According to r2SCAN meta-GGA, Be in the Ti matrix (T = 500 K) has a free energy of segregation to grain boundaries of -0.309 eV, a segregation energy at the deepest site of -0.392 eV and a volume added per dissolved atom of -8.346 Å³.

At the r2SCAN meta-GGA level, the Zr3Ir/Si (110) metal-semiconductor junction shows an interface energy of -0.20 J/m².

According to r2SCAN+rVV10 with HSE06 band edges, GaSb (110) covered by SrNb2O6 (010) has a valence offset (film less substrate) of -3.94 eV and a conduction offset (film less substrate) of -0.04 eV.

According to r2SCAN+rVV10, Si3Ge (112) [diamond structure (110)] covered by BeTe (110), coincidence cell 3 (remark: this method missed its lab check) has a valence offset (film less substrate) of -0.47 eV and a conduction offset (film less substrate) of 1.11 eV.

According to HSE06 hybrid DFT, ZnSnSb2 (100) covered by AlSb (100), coincidence cell 3 (remark: not checked against measurements) has a valence offset (film less substrate) of -0.55 eV and a conduction offset (film less substrate) of 0.64 eV.

According to HSE06 + spin-orbit coupling, Zn0.0625Mg0.9375S0.0625Se0.9375/InP grown on InP(110) has a hole barrier from the first layer into the second of -1.329 eV, a calculated first layer's gap of 3.430 eV and a calculated second layer's gap of 1.384 eV.

At the r2SCAN+rVV10 with HSE06 band edges level, Pm-3m RuAl(111) on Pnma CuSbS2(001) (remark: this method failed a lab check: a barrier's change between two metals on one substrate) shows an electron barrier of 0.49 eV and a hole barrier of 1.15 eV.

At the r2SCAN+rVV10 with HSE06 band edges level, AuZn (111)/MoSe2 (0001) (remark: this method failed a lab check: a barrier's change between two metals on one substrate) shows an electron barrier of 0.51 eV and a hole barrier of 0.89 eV.